compound & space group & case & method & result \\
\hline
bcc molybdenum & - & -2.25% (111) biaxial strain, out-of-plane dimension fixed & PET-MAD-S 1.6 (machine-learned potential) & strain energy 20.80 meV/atom; average in-plane stress (tensile positive) -9.536 GPa \\
ScO2 & C2/m & -1.2% biaxial strain in the (001) plane & r2SCAN+D3(BJ) & strain energy 3.155 meV/atom; average in-plane stress (tensile positive) -4.123 GPa \\
tetragonal perovskite barium titanium oxide & - & [110] axis strained by +2.4%, remaining dimensions unchanged & PBEsol & strain energy 6.814 meV/atom; σ$_{uniaxial}$ (tensile > 0) 7.405 GPa \\
zinc-blende indium monoantimonide & F-43m & (110) plane strained biaxially by -0.8% & SG4 & strain energy 1.058 meV/atom; average in-plane stress (tensile positive) -0.634 GPa \\
Ir$_2$InB & Cmcm & +0.5% axial strain in the [010] direction & PBEsol & strain energy 0.271 meV/atom; σ$_{uniaxial}$ (tensile > 0) 1.297 GPa \\
Sn$_2$Pb$_3$Si$_3$ & Amm2 & (001) plane strained biaxially by -1.5% & r2SCAN & strain energy 3.271 meV/atom; average in-plane stress (tensile positive) -1.131 GPa \\
Cr3Si-type V$_3$Ni & - & -3% axial strain in the [111] direction & MEAM (force field) & strain energy 2.938 meV/atom; σ$_{uniaxial}$ (tensile > 0) -2.241 GPa \\
parawollastonite-type cadmium metasilicate & - & -1% axial strain in the [010] direction & PET-OMat-S+D3(BJ) (machine-learned potential) & strain energy 0.659 meV/atom; σ$_{uniaxial}$ (tensile > 0) -1.612 GPa \\